Calculated properties

| Compound | Symmetry | System | Functional | Remark | Formation energy [eV] |
|---|---|---|---|---|---|
| chalcopyrite beryllium silicon nitride | - | neutral vacancy on the Si sublattice, 32-atom cell, μi = μi(pure element) | PET-MAD-S 1.6 (machine-learned potential) | - | 9.65 |
| SnGe₄STe₄ | Cm | neutral vacancy on the Ge sublattice (next to 3 Te), 30-atom cell, μi = μi(pure element) | r2SCAN | doubtful: it includes the strain energy of another functional's geometry | 0.03 |